amorphous Al2O3–SrO (44.9 mol% Al2O3, 55.1 mol% SrO) / r²SCAN (remark: a learned potential made the glass) / dielectric constant κ (static): 9.64
amorphous Zr45La44Al11 oxide / r2SCAN with HSE06's shift (remark: a learned potential made the glass) / calculated optical band gap (Tauc): 5.31 eV / index of refraction at 633 nm: 2.067
amorphous Ge22Te52Se26 / r2SCAN with HSE06's shift (remark: a learned potential made the glass; this method failed a lab check: Tauc gap, between like materials) / calculated optical band gap (Tauc): 0.848 eV
amorphous Al2O3–SiO2–Y2O3–P2O5 (23.1 mol% Al2O3, 46.2 mol% SiO2, 20 mol% Y2O3, 10.8 mol% P2O5) / r2SCAN with HSE06's shift (remark: a learned potential made the glass) / calculated optical band gap (Tauc): 6.49 eV / index of refraction at 633 nm: 1.656
amorphous Si63C29N8 (mass density 2.592 g cm⁻³) / r2SCAN+rVV10 (remark: a learned potential made the glass) / elastic modulus: 192 GPa / mean nearest-neighbour bond distance: 2.038 Å / energy of formation from the elements: 0.101 eV/atom / pressure: -6.0 GPa
amorphous Sb45Se55 (at.%) / r2SCAN+rVV10 (remark: a learned potential made the glass) / mass per unit volume: 5.269 g/cm³ / elastic modulus: 19.0 GPa / mean coordination number (MCN): 2.57 / mean nearest-neighbour bond distance: 2.669 Å / energy of formation from the elements: -0.155 eV/atom
amorphous Ge18Si16As13Te43.5Se9.5 (at.%) / a learned potential / density (d): 4.604 g/cm³ / atomic number density: 30.71 atoms/nm³ / average CN: 2.839
amorphous Ge29Sb37Te27Se7 (at.%) / r2SCAN+rVV10 (remark: a learned potential made the glass) / mass per unit volume: 5.705 g/cm³ / elastic modulus: 30.3 GPa / mean coordination number (MCN): 3.02 / mean nearest-neighbour bond distance: 2.731 Å / energy of formation from the elements: 0.0645 eV/atom